Calculated properties

crystal & symmetry & system & method & calculated band gap [eV] \\
\hline
SiGeS4 & I-4 & -3% biaxial strain in the (100) plane & HSE06 & 3.63 \\